First-principles data

Calculations on a single W adatom on two layers of pseudomorphic Ag on Pt(111) with DFT (PBEsol) (remark: the added element's arrangement is assumed) yield a distance to the nearest Ag atom (at the easiest hop's saddle) of 2.65 Å, a height above the clean surface's outermost atom (at the easiest hop's saddle) of 2.07 Å, a Bader charge (at the easiest hop's saddle) of 0.34 e and a magnitude of its Hirshfeld spin moment (at the easiest hop's saddle) of 3.89 μB.